DFT results

Crystal, System, Theory, Remark, Bulk modulus K (VRH) [GPa], Hill-averaged shear modulus [GPa]
"tetragonal (P42/nmc) Hf0.5Zr0.5O2 with La on 6.25% of the cation sites, Y on 6.25% of the cation sites and compensating vacancies on 3.12% of the O sites", "stress-free, one quasi-random Hf14Zr14La2Y2O62 cell", r2SCAN+rVV10, not checked against measurements, 197, 60